r2SCAN gives Cu substituting for Si at the Σ5 (310)[001] symmetric tilt grain boundary in diamond-cubic Si (substituting on the most compressed Si site, charge 0, one solute atom per 0.94 nm²) (remark: not checked against measurements) an E_seg vs. substitutional solute in bulk Si (E_seg < 0: segregation favored) of -0.21 eV.